## CaLa2Bi2 (P4/mbm)
r²SCAN+rVV10 results
occupation n_5d per La atom: 2.2
DOS-weighted average of E − E_F over occupied La 5d states: -1.92 eV
occupation n_4f per La atom: 0.2
DOS-weighted average of E − E_F over occupied La 4f states: -1.53 eV
occupation n_6s per Bi atom: 1.6
DOS-weighted average of E − E_F over occupied Bi 6s states: -10.83 eV